First-principles data

Task: estimate the DD-RSH-CAM result for N on B's site in Al7BN8 (Cm).
Answer: E(+2/+1) - E_VBM 1.30 eV, E_CBM - E(+2/+1) 4.66 eV, E(-1/-2) - E_VBM 4.36 eV and E_CBM - E(-1/-2) 1.60 eV

Task: estimate the HSE06 hybrid DFT result for a hydrogen interstitial paired with a nitrogen dopant on an oxygen site (H(i)–N(O)) in quartz-type germanium dioxide.
Answer: E(+2/+1) - E_VBM 0.08 eV, E_CBM - E(+2/+1) 5.39 eV, E(+1/0) - E_VBM 1.38 eV and E_CBM - E(+1/0) 4.09 eV

Q: What does DD-RSH-CAM give for a boron dopant on a carbon site (B(C)) in monoclinic pentacene (P2_1) (on the 2a site, fractional coordinates 0.18, 0.66, 0.23)?
A: The E(0/-1) - E_VBM is 1.66 eV and the E_CBM - E(0/-1) is 2.31 eV.

Q: What does r2SCAN with HSE06 band edges give for a tungsten dopant on a tantalum site (W(Ta)) in orthorhombic TlTaS3 (Pnma)?
A: The E(+1/0) - E_VBM is 0.73 eV and the E_CBM - E(+1/0) is 0.36 eV.

Q: What does HSE06 hybrid DFT give for Si on Al's site in CuAlTeS (Cc) (remark: further charges may be stable)?
A: The E(+1/-1) - E_VBM is 1.58 eV and the E_CBM - E(+1/-1) is 0.90 eV.

Q: What does r2SCAN+rVV10 with HSE06 band edges give for a cesium-on-silver antisite (Cs(Ag)) in orthorhombic CsAgCl2?
A: The E(+1/0) - E_VBM is 0.68 eV and the E_CBM - E(+1/0) is 3.11 eV.

Task: estimate the HSE06 hybrid DFT result for a vacancy on the oxygen sublattice (V(O)) in triclinic Y4Al4O11 (P1) (on the 1a site, fractional coordinates 0.22, 0.84, 0.71) (remark: The perfect crystal gains by a distortion that a defect or a carrier set off in another calculation, so it is probably unstable at 0 K, and these numbers are for the undistorted form).
Answer: E(+1/0) - E_VBM 0.42 eV, E_CBM - E(+1/0) 2.35 eV, E(0/-1) - E_VBM 2.15 eV, E_CBM - E(0/-1) 0.62 eV, E(-1/-2) - E_VBM 2.45 eV and E_CBM - E(-1/-2) 0.32 eV

Task: estimate the HSE06 hybrid DFT result for Fe on Zn's site in CsTbZnSe3 (Cmcm) (remark: 4f levels left out).
Answer: E(+1/0) - E_VBM 0.65 eV, E_CBM - E(+1/0) 2.34 eV, E(0/-1) - E_VBM 2.23 eV and E_CBM - E(0/-1) 0.75 eV

Task: estimate the HSE06 hybrid DFT result for a vacancy on the oxygen sublattice (V(O)) in cassiterite (tin dioxide).
Answer: E(+2/+1) - E_VBM 2.41 eV, E_CBM - E(+2/+1) 0.43 eV, E(+1/0) - E_VBM 2.47 eV and E_CBM - E(+1/0) 0.37 eV

Task: estimate the DD-RSH-CAM result for an aluminum dopant on a germanium site (Al(Ge)) in triclinic Ge7Si25 (P1) (on the 1a site, fractional coordinates 1.0, 0.99, 0.25).
Answer: E(0/-1) - E_VBM 0.03 eV and E_CBM - E(0/-1) 0.97 eV

Task: estimate the r2SCAN with HSE06 band edges result for a sulfur dopant on a fluorine site (S(F)) in rutile-type zinc fluoride (remark: further charges may be stable).
Answer: E(+3/+1) - E_VBM 1.68 eV, E_CBM - E(+3/+1) 4.48 eV, E(+1/0) - E_VBM 1.88 eV, E_CBM - E(+1/0) 4.28 eV, E(0/-1) - E_VBM 3.66 eV and E_CBM - E(0/-1) 2.49 eV

Q: What does HSE06 hybrid DFT give for a vacancy on the scandium sublattice paired with a fluorine dopant on an oxygen site (V(Sc)–F(O)) in cubic scandium oxide (remark: the host may rearrange around F_O–v_Sc(+2); the host may rearrange around F_O–v_Sc(+1))?
A: The E(+2/+1) - E_VBM is 0.66 eV and the E_CBM - E(+2/+1) is 5.04 eV.

Q: What does r2SCAN with HSE06 band edges give for a vacancy on the silicon sublattice (V(Si)) in orthorhombic Ag2HgSiS4 (Pmn2_1) (remark: further charges may be stable)?
A: The E(+2/0) - E_VBM is 0.72 eV, the E_CBM - E(+2/0) is 0.93 eV, the E(0/-2) - E_VBM is 1.12 eV, the E_CBM - E(0/-2) is 0.53 eV, the E(-2/-3) - E_VBM is 1.29 eV and the E_CBM - E(-2/-3) is 0.36 eV.

Task: estimate the HSE06 hybrid DFT result for a tungsten dopant on a hafnium site paired with an aluminum dopant on a hafnium site (W(Hf)–Al(Hf)) in monoclinic HZO (Pc) (alloy with ordered site occupancy).
Answer: E(-1/-2) - E_VBM 4.68 eV and E_CBM - E(-1/-2) 0.90 eV

Task: estimate the HSE06 hybrid DFT result for a fluorine dopant on an oxygen site (F(O)) in monoclinic Ag6W3O8(TeO3)4 (C2/c) (Wyckoff site 8f, x = 0.08, y = 0.12, z = 0.95).
Answer: E(+1/-1) - E_VBM 2.66 eV and E_CBM - E(+1/-1) 1.23 eV

Q: What does r2SCAN+rVV10 with HSE06 band edges give for a nitrogen dopant on a selenium site (N(Se)) in tetragonal barium triselenide (P-42_1m) (2c (0, 0.5, 0.17))?
A: The E(+1/0) - E_VBM is 0.30 eV, the E_CBM - E(+1/0) is 1.61 eV, the E(0/-1) - E_VBM is 1.13 eV and the E_CBM - E(0/-1) is 0.78 eV.